Formula, Space group, Method, Remark, Result
Pb2BiTaO6, P4/mmm, SevenNet-0 (machine-learned potential), -, minimum optical phonon frequency ω_min at the Γ point (imaginary modes negative) -249.1 cm^-1
orthorhombic intermetallic AgAuSn₈, No. 21, PBE, doubtful: it includes the strain energy of another functional's geometry, formation energy per atom 0.0 eV per atom